Computed values

formula & symmetry & system & theory & remark & result \\
\hline
MgZrCo2 & Fm-3m & (110) surface, 4.3 Å film & PBEsol & - & work function 3.8 eV \\
LaPd$_{2}$GeSb & Cmme, orthorhombic & Si substituting for Ge (Si$_{\mathrm{Ge}}$), site fraction 1/6 & r2SCAN & - & density of states within about 0.4 eV of the Fermi level 0.409 states/eV per atom \\
TiPtAl & P6$_{3}$/mmc, hexagonal & neutral Al-on-Ti antisite defect (Al$_{\mathrm{Ti}}$), pure-element reservoirs, 36-atom supercell & HSE06 & doubtful: it includes the strain energy of another functional's geometry & formation energy 0.4 eV \\
PbSnS$_{2}$ & P3m1, trigonal & neutral missing Pb atom (v$_{\mathrm{Pb}}$), pure-element reservoirs, 36-atom supercell & rVV10 & - & formation energy 1.4 eV \\
MgSc$_{2}$ZrO & P4/mmm, tetragonal & neutral missing Sc atom (v$_{\mathrm{Sc}}$), pure-element reservoirs, 40-atom supercell & SevenNet-0 (machine-learned potential) & - & formation energy 1.6 eV \\
Pd$_{4}$Cu$_{3}$Al$_{2}$ & P$\bar{3}$m1, trigonal & (10$\bar{1}$1) surface plane, 9.9 Å thick layer & r2SCAN & doubtful & density of states within about 0.2 eV of the Fermi level 0.397 states/eV per atom \\
Cs$_{2}$K$_{2}$TeSe & Imma, orthorhombic & - & PBEsol & - & electron effective mass 0.25 m_e \\
V$_{2}$MnRu$_{3}$ & P4/mmm, tetragonal & (101) surface plane, 11.3 Å thick layer & r2SCAN & not the ground state & density of states within about 0.2 eV of the Fermi level 0.611 states/eV per atom; spin polarisation near the Fermi level 37.61 %; largest spin moment on one atom 4.149 μB \\